{"formula": "NaSnBr3", "sg": "Cmc21", "case": "+1.5% biaxial strain in the (010) plane", "xc": "GLLB-SC", "theoretical band gap [eV]": 3.75}
{"formula": "TaTi2W3C3", "sg": "P3m1", "xc": "r2SCAN", "volume [Å³/atom]": 12.7}
{"formula": "ordered CdS0.75Se0.25", "sg": "R3m, rhombohedral", "xc": "r2SCAN", "lowest optical phonon at the zone centre (negative if imaginary) [cm⁻¹]": 29.50, "mean lattice thermal conductivity at 300 K [W/(m K)]": 8.218, "lattice thermal conductivity across the c axis at 300 K [W/(m K)]": 8.918, "mean lattice thermal conductivity at 300 K with a single isotope of each element [W/(m K)]": 8.479}
{"formula": "CuGaAl", "sg": "F-43m", "xc": "r2SCAN", "density of states within about 0.2 eV of the Fermi level [states/eV per atom]": 0.256, "mean Fermi velocity [10⁵ m/s]": 12.47, "Drude plasma energy (mean over directions) [eV]": 8.408, "resistivity times mean free path, ρλ (mean over directions) [10⁻¹⁶ Ω m²]": 9.211}
{"formula": "TaHf3C4", "sg": "Pm-3m, cubic", "xc": "PBEsol", "remark": "without LO-TO splitting", "highest zone-center phonon [cm-1]": 603}
{"formula": "BaSr2CaTe4", "sg": "P2/m", "case": "+1% biaxial strain in the (100) plane", "xc": "HSE06", "theoretical smallest direct gap [eV]": 2.365}
{"formula": "KCdSbCl6", "sg": "P312, trigonal", "xc": "optPBE-vdW", "formation energy [eV/atom]": -1.41}
{"formula": "RbScO2", "sg": "I-42d, tetragonal", "xc": "evGW0@PBEsol", "theoretical band gap [eV]": 5.31}
{"formula": "YLuSi2O7", "sg": "C2, monoclinic", "xc": "r2SCAN", "mean distance from Y to its 6 nearest neighbours [Å]": 2.276, "mean distance from Lu to its 6 nearest neighbours [Å]": 2.222}
{"formula": "Ti7Mo", "sg": "P4/mmm, tetragonal", "xc": "MS-B86bl", "density of states within about 0.2 eV of the Fermi level [states/eV per atom]": 1.899}
{"formula": "NaIrSe2", "sg": "R-3m, rhombohedral", "xc": "LDA", "hole mass (harmonic mean over directions) [m_e]": 0.911}
{"formula": "Rb2CdI3Cl", "sg": "Immm, orthorhombic", "xc": "HSE06", "theoretical smallest direct gap [eV]": 3.034}
{"formula": "MnPd2In", "sg": "Fm-3m", "case": "+1.5% biaxial strain in the (001) plane", "xc": "r²SCAN+SOC", "magnetic moment [μB/atom]": 1.11}
{"formula": "ordered Ta0.25Nb0.75Cr2", "sg": "P-4m2, tetragonal", "xc": "r²SCAN+rVV10", "density of states within about 0.4 eV of the Fermi level [states/eV per atom]": 1.018}
{"formula": "ordered TlCd0.5Zn0.5F3", "sg": "P4/mmm, tetragonal", "xc": "PBEsol+U", "volume [Å³/atom]": 15.4}
{"formula": "LaScIn2O6", "sg": "R-3, rhombohedral", "case": "+1.6% uniaxial strain along [11-20], other dimensions held", "xc": "PBEsol0", "theoretical band gap [eV]": 4.94}
{"formula": "Rh3CuAl2", "sg": "P4/mmm, tetragonal", "xc": "PBEsol", "elastic constant C33 [GPa]": 303.4, "elastic constant C44 [GPa]": 125.2, "Drude plasma energy (mean over directions) [eV]": 4.946, "Drude plasma energy (in the basal plane) [eV]": 5.266, "Drude plasma energy (along c) [eV]": 4.234, "resistivity times mean free path, ρλ (mean over directions) [10⁻¹⁶ Ω m²]": 11.04}
{"formula": "chalcopyrite-type CuPN2", "xc": "HSE06", "theoretical smallest direct gap [eV]": 3.659}
{"formula": "MoPd3", "sg": "Pmm2", "xc": "EAM (force field)", "shear modulus (Hill average) [GPa]": 32.74, "Young's modulus (Hill average) [GPa]": 91.67, "Poisson's ratio (Hill average)": 0.400, "longitudinal speed of sound in a polycrystal [km/s]": 4.216, "transverse speed of sound in a polycrystal [km/s]": 1.721, "elastic Debye temperature [K]": 232.2}
{"formula": "Co2PtNiAl2", "sg": "P4mm, tetragonal", "xc": "r2SCAN", "remark": "without LO-TO splitting", "highest zone-center phonon [cm-1]": 391}
{"formula": "Mg3Pb4S7", "sg": "R-3m, rhombohedral", "case": "+2.25% uniaxial strain along [0001]", "xc": "PBEsol", "density of states within about 0.4 eV of the Fermi level [states/eV per atom]": 0.058, "energy relative to the unstrained cell [meV/atom]": 2.788, "uniaxial stress, positive in tension [GPa]": 1.825}
{"formula": "GaAl2N2P", "sg": "Cm, monoclinic", "case": "-1.2% biaxial strain in the (100) plane", "xc": "r2SCAN", "volume [Å³/atom]": 13.2}
{"formula": "ordered LiSe0.75S0.25", "sg": "P3m1, trigonal", "xc": "r2SCAN", "volume [Å³/atom]": 18.7}
{"formula": "KBC", "sg": "P63/mmc, hexagonal", "xc": "LDA", "remark": "without LO-TO splitting", "highest zone-center phonon [cm-1]": 865}